Simulation summary

MgBiO₃ (R3̄, rhombohedral) | DFT-PBEsol (remark: without LO-TO splitting) | highest optical phonon frequency at Γ 551 cm-1
Hf₂CN₄ (P3̄m1, trigonal) | DFT-PBEsol (remark: without LO-TO splitting) | highest optical phonon frequency at Γ 2086 cm-1
Zr₄NiZn₃ (P4/mmm, tetragonal) | SevenNet-0 (machine-learned potential) (remark: without LO-TO splitting) | highest optical phonon frequency at Γ 182 cm-1
Mn₄Co₃Ni (I4/mmm, tetragonal) | MEAM (force field) (remark: without LO-TO splitting) | highest optical phonon frequency at Γ 264 cm-1
Ni₈Sn₂Sb (Immm, orthorhombic) | PET-OMat-S (machine-learned potential) (remark: without LO-TO splitting) | highest optical phonon frequency at Γ 253 cm-1
FrK2H3 (P-3m1) | PET-MAD-S 1.6+D3(BJ) (machine-learned potential) (remark: without LO-TO splitting) | highest optical phonon frequency at Γ 750 cm-1
CoCu₂Al₈ (C2/m, monoclinic) | DFT-PBEsol (remark: without LO-TO splitting) | highest optical phonon frequency at Γ 389 cm-1
PdNiGe (P6̄2m, hexagonal) | MACE-MPA-0 (machine-learned potential) (remark: without LO-TO splitting) | highest optical phonon frequency at Γ 261 cm-1